PBE run on molybdenum boride Mo3B2 (space group P4/mbm), (100) facet, 12.1 Å film finished: density of states within about 0.2 eV of the Fermi level = 0.558 states/eV per atom
PBE run on intermetallic Hf2Pd, (100) slab, about 8 Å thick, with Au for the outermost Pd finished: density of states within about 0.2 eV of the Fermi level = 0.894 states/eV per atom
r2SCAN run on perovskite KMgF3 (space group Pm-3m), Rb substituting for K, 1 in 7 finished: substitution energy = 0.21 eV
PBEsol run on cadmium zinc sulfide CdZnS2 (space group P3m1), Te_S (next to 1 Cd and 3 Zn), 1 in 18 finished: calculated widest gap near the Fermi level = 1.295 eV, calculated gap between filled and empty levels = 1.295 eV